amorphous Ga$_{2}$O$_{3}$, O atom (bonded to 3 Ga; 2.74 Å from the defect) at interstitial H (charge -1; as H on metal; nearest metals Ga at 1.7 Å, Ga at 1.9 Å, Ga at 2.8 Å, Ga at 3.2 Å and Ga at 3.3 Å) / LAK on r2SCAN geometries (remark: such values missed their lab check; a learned potential made the glass; usually not the lowest form at this charge) / oxygen-17 quadrupolar coupling C_Q: 6.23 MHz
amorphous gallium zinc oxide with an atomic Ga:Zn ratio of 1:1, Ga atom (bonded to 4 O; 3.09 Å from the defect) at an O vacancy (charge +2; the missing O was bonded to 2 Ga and 1 Zn; nearest metals Zn at 2.1 Å, Ga at 2.1 Å, Ga at 2.5 Å, Ga at 3.1 Å and Ga at 3.7 Å) / LAK on r2SCAN geometries (remark: such values missed their lab check; a learned potential made the glass; includes a lasting rearrangement of the glass; the sign means little, as η is near 1) / C_Q (e²qQ/h) of ⁷¹Ga: 16.4 MHz
cubic Sc2O3 (Ia-3), F on O's site next to F on O's site, in its lowest form at each charge / HSE06 (remark: not checked against measurements) / relaxation volume in charge state 0: 5.3 Å^3 / biaxial strain coefficient of the defect formation energy ((001) plane, tensile positive), lowest value over all orientations, charge state 0: -90 meV/% / biaxial strain coefficient of the defect formation energy ((001) plane, tensile positive), highest value over all orientations, charge state 0: -27 meV/% / strain sensitivity of the defect formation energy under [110] uniaxial tensile stress, signed minimum over orientations (q = 0): -58 meV/% / highest slope of formation energy vs. tensile strain among defect orientations, uniaxial stress along [110], charge 0: -8 meV/%
amorphous multicomponent oxide with In, Ga and Zn cations in a mole ratio of 3:2:1, In atom (bonded to 5 O and 1 H; to 5 O without the defect; 1.89 Å from the defect) at interstitial H (charge -1; as H on metal; nearest metals In at 1.9 Å, In at 1.9 Å, Zn at 2.3 Å, In at 2.7 Å and Ga at 3.3 Å) / r2SCAN (remark: such values missed their lab check, which had only other elements; a learned potential made the glass; usually not the lowest form at this charge) / ¹¹⁵In quadrupole coupling C_Q (eQV_zz/h): -162 MHz / asymmetry η$_{Q}$ of the quadrupole coupling tensor: 0.15
c-BAs, $\mathrm{H_{i}}$–$\mathrm{V_{As}}$ center, charge +1, C3v symmetry, atom: the defect's H, with 1 B as neighbours / r2SCAN / on-site force constant along the stiffest axis (all other atoms fixed): 20.8 eV/Å² / self-force constant along the middle principal axis with the rest of the lattice frozen: 2.47 eV/Å² / smallest eigenvalue of the on-site force-constant matrix with all other atoms held fixed: 2.47 eV/Å² / E$_{ZP}$(H) − E$_{ZP}$(D) in the harmonic approximation: 71 meV
Pt substituted at the Ta position in non-crystalline Ta$_{4}$N, averaged over the different sites / r2SCAN (remark: not checked against measurements; a learned potential made the glass; sites were chosen for an easy hop of the host's atom) / vacancy binding energy, E$_{b}$, with a neighbouring Ta vacancy (positive if attractive): -0.05 eV / barrier to jump into a neighbouring Ta vacancy: 1.37 eV / vacancy-mechanism activation energy referenced to Ta self-diffusion, ΔE$_{m}$ − E$_{b}$ with E$_{b}$ positive for attraction: 0.51 eV
metal-insulator-metal stack (amorphous ZrO$_{2}$, TiN(001) electrodes, O excess of 5.2 atoms/nm²), O atom (bonded to 3 Zr at 2.14 to 2.18 Å; 2.4 Å from the defect's centre; 3.9 Å into the amorphous ZrO2 from the electrode's outer plane) at an O vacancy (1.9 Å into the amorphous ZrO2 from the electrode's outer plane) in a stack / LAK ΔSCF on r2SCAN geometries (remark: atoms' shifts narrowly missed their lab check; one small model of the interface; a lower structure may be missing) / XPS binding-energy shift of O 1s from the same atom's defect-free value: 0.14 eV
adsorbed NO on the (100) surface of iridium, 1.19 nm² surface supercell / RPBE//rev-vdW-DF2 / average E$_{ads}$ at 0.8 adsorbates/nm², negative for exothermic adsorption: -2.00 eV / average E$_{ads}$ at 3.4 adsorbates/nm², negative for exothermic adsorption: -2.01 eV / average E$_{ads}$ at 5.0 adsorbates/nm², negative for exothermic adsorption: -1.95 eV / average E$_{ads}$ at 6.7 adsorbates/nm², negative for exothermic adsorption: -1.91 eV / average E$_{ads}$ at 8.4 adsorbates/nm², negative for exothermic adsorption: -1.89 eV / average E$_{ads}$ at 10.1 adsorbates/nm², negative for exothermic adsorption: -1.83 eV
monoclinic HfO$_{2}$ (P2$_{1}$/c), $\mathrm{Sn_{Hf}}$–$\mathrm{Ba_{Hf}}$ center, charge -1, spin 1/2, about C1 symmetry, nucleus: Ba with 8 O at 2.38 to 3.21 Å, part of the defect, 4.43 Å from the atom with the most spin / DD-PBE0 on HSE06 geometries (remark: the isotropic part lacks core polarization) / isotropic ¹³⁷Ba hyperfine coupling a: 79.8 MHz / anisotropic ¹³⁷Ba hyperfine parameter b (A∥ = a + 2b): 24.5 MHz
alpha-Al2O3 (R-3c), N on O's site next to Si on Al's site, charge -1, spin 1/2, about C1 symmetry, nucleus: O with 1 Si at 1.76 Å and 3 Al at 1.88 to 2.07 Å, 1.76 Å from the atom with the most spin, mean of 2 alike / HSE06 (remark: this charge is never the stable one; the sign means little, as η is near 1) / nuclear quadrupole coupling constant of ¹⁷O: 2.65 MHz / asymmetry of the EFG tensor: 0.94
InN (P6$_{3}$mc), WZ, (0001)[2$\bar{1}$$\bar{1}$0] shear loading, other σ$_{ij}$ = 0 / PBEsol / shear component of the Cauchy stress at an imposed shear strain of 1.4%: 0.67 GPa / shear component of the Cauchy stress at an imposed shear strain of 3.5%: 1.67 GPa / shear component of the Cauchy stress at an imposed shear strain of 7%: 3.29 GPa / shear component of the Cauchy stress at an imposed shear strain of 10.5%: 4.80 GPa / shear component of the Cauchy stress at an imposed shear strain of 14%: 6.11 GPa / shear component of the Cauchy stress at an imposed shear strain of 17.5%: 7.20 GPa
Pca21-phase ZrO$_{2}$ doped with 3.12% Y and 3.12% Gd (cation-site basis) and containing 1.56% compensating O vacancies (O-site basis), fully relaxed, one Zr$_{30}$YGdO$_{63}$ SQS, uniform shift-across (SA) switching path through Pbcm, O passing through the cation planes / LDA (remark: the same calculation in r2SCAN+rVV10 missed its lab check; real films switch at far lower fields) / intrinsic coercive field for forward switching, from the steepest slope of the energy path: 15.8 MV/cm / intrinsic E$_{c}$ from the steepest slope of the path (backward): 14.7 MV/cm
TaSi$_{2}$ (P6$_{2}$22), C40 phase, pure shear stress on the (11$\bar{2}$0) plane in the [0001] direction / PBEsol (remark: not checked against measurements) / shear strain (engineering) at peak stress: 20.1 %
amorphous HfO$_{2}$ film on amorphous InGa$_{3}$Zn$_{2}$O$_{8}$, In atom (bonded to 4 O at 2.02 to 2.15 Å; 2.9 Å from the defect's centre; 2.5 Å into the amorphous InGa3Zn2O8 from the interface) at an O vacancy with added N (charge +4; spin moment 1 μB; at the interface) in a stack / r2SCAN ΔSCF on HSE06 geometries (remark: atoms' shifts narrowly missed their lab check; one small model of the interface; the mean of any spin-split line; includes a wider rearrangement of the stack; atoms move off their sites) / XPS binding-energy shift of In 3d from the same atom's defect-free value: 0.65 eV
rearranged form of bare β-Si3N4(0001), one impact of a neutral 35 eV Ar atom, incident along the normal, aimed at a point 0.1 Å from the highest atom, which is N, on a line that passes 0.10 Å from N at the top and 1.47 Å from Si 0.6 Å below the top, slab at 0 K, at the moment of the greatest force on the projectile / r2SCAN+rVV10 on r2SCAN geometries (remark: not checked against measurements; one trajectory, not a mean) / potential energy change ΔE$_{pot}$ from the resting slab and far-off projectile: 10.08 eV
Mn replacing Ti at the (113) twin boundary in C54-phase TiSi$_{2}$, solute coverage of one atom per 0.72 nm², a < b < c setting / RPBE (remark: not checked against measurements) / energy change on moving the solute from a substitutional site in bulk TiSi$_{2}$ to the most stable segregation site: -0.98 eV
wurtzite AlN (P6$_{3}$mc), $\mathrm{Al_{N}}$ center, total magnetic moment 3 μB for q = +1 and 2 μB for q = 0 / r2SCAN (remark: such values missed their lab check) / structural relaxation energy of the q = +1 state from the atomic positions of the q = 0 state: 0.81 eV / electron–phonon coupling strength (Huang–Rhys factor) in charge state +1, from the geometry of charge state 0: 19 / effective harmonic phonon energy of the q = +1 potential energy curve in the +1/0 configuration coordinate diagram: 36 meV / structural relaxation energy of the q = 0 state from the atomic positions of the q = +1 state: 0.73 eV / electron–phonon coupling strength (Huang–Rhys factor) in charge state 0, from the geometry of charge state +1: 17 / effective harmonic phonon energy of the q = 0 potential energy curve in the +1/0 configuration coordinate diagram: 35 meV
pristine Co(0001), Cl atom (bonded to Al, and to Co of the surface; one of 3 alike) of intact adsorbed AlCl3, adsorbed at an areal density of 1.19/nm² / RPBE ΔSCF on r2SCAN+rVV10 geometries (remark: not checked against measurements; at best metastable, as a reacted form is lower) / Cl 2p3/2 binding energy shift relative to Cl bonded to Al in gas-phase AlCl$_{3}$ (work function of the adsorbate-free surface added): -2.90 eV
α-cristobalite SiO$_{2}$(101) surface with 4.9 single silanol groups per nm², Sn atom (in C8H21N2Sn; bonded to 2 N and C, and to O of the surface) of the adsorbed product of the step O-H* + Sn(tBu)(NMe2)3 → O-Sn(tBu)(NMe2)2* + HNMe2, adsorbed at an areal density of 0.61/nm² / PBEsol ΔSCF on r2SCAN+rVV10 geometries (remark: its lab check passed, but had no case like this; its calibration, in a metal, may not carry over; the product may have lower forms) / BE(Sn 3d5/2) relative to E$_{vac}$ of the surface prior to adsorption (single-line experimental calibration): 492.29 eV
pristine Ni(111), ordered monolayer of the phosphonic acid C11H23O3P (R-PO(OH)2 → RPO3H* + ½ H2, R = undec-10-enyl), packing density 3.85 molecules/nm², 1 per supercell / BEEF-vdW on rev-vdW-DF2 geometries (remark: not checked against measurements; uncertain by about 0.2 μB) / change in the ferromagnetic slab's spin magnetic moment on monolayer formation: 0.2 μB per molecule
amorphous gallium zinc oxide with an atomic Ga:Zn ratio of 2:1, Ga atom (neighbours O at 1.80, 1.86, 1.87 and 1.89 Å; nearest metal Ga at 3.02 Å), pristine, quenched model 6 / r2SCAN ΔSCF (remark: not checked against measurements; a learned potential made the glass) / Ga 2p BE shift vs. mean Ga BE of the defect-free film: 0.09 eV
amorphous multicomponent oxide with In, Ga and Zn cations in a mole ratio of 2:1:1, O atom (bonded to 2 In, 1 Ga and 1 Zn; 2.62 Å from the defect) at an O vacancy with one H 2.2 Å away (charge -1; as H on metal; the missing O was bonded to 1 In and 2 Ga; the metals nearest to the vacant site are Ga at 1.0 Å, Ga at 1.8 Å, In at 2.7 Å, In at 3.0 Å and Zn at 3.4 Å) / LAK on r2SCAN geometries (remark: such values missed their lab check; a learned potential made the glass; metals trap two of the electrons, and in HSE06 such forms are almost never as stable as charge +1; the sign means little, as η is near 1) / oxygen-17 quadrupolar coupling C_Q: 2.41 MHz
CoFe (Pm$\bar{3}$m), (110)[001] shear loading, all other σ$_{ij}$ = 0 / RPBE (remark: past the first instability in PBEsol) / shear component of the Cauchy stress at an imposed shear strain of 21%: 17.0 GPa / shear component of the Cauchy stress at an imposed shear strain of 24.5%: 17.5 GPa / shear component of the Cauchy stress at an imposed shear strain of 28%: 17.3 GPa / shear component of the Cauchy stress at an imposed shear strain of 31.5%: 16.7 GPa
product complex for the gas-phase ligand-exchange reaction TiBr$_{4}$ + In(CH$_{3}$)$_{3}$ → Ti(CH$_{3}$)Br$_{3}$ + In(CH$_{3}$)$_{2}$Br, multiplicity = 1 / ωB97X-D3(BJ) / indium–bromine distance for the bond that the reaction forms: 2.66 Å / In–Br Mayer BO (bond made in the reaction): 0.47